Computed values

crystal, case, method, remark, isotropic ⁹¹Zr HFCC [MHz]
monoclinic zirconia, "pair made of chlorine substituting for oxygen and magnesium substituting for zirconium, charge -2, spin 1/2, on the O site with 3 Zr at a mean 2.09 Å, about C1 symmetry, nucleus: Zr with 7 O at 2.07 to 2.27 Å, 3.18 Å from the atom with the most spin", r²SCAN on HSE06 geometries, "hardly checked against measurements for such a metal; much of the isotropic part may be the PAW potential's error; the isotropic part is numerically unsure by about 3 MHz; the orbital term is left out, and may be large; the isotropic part lacks core polarization; in a test radical the isotropic part was over 25% off the all-electron value", 28.4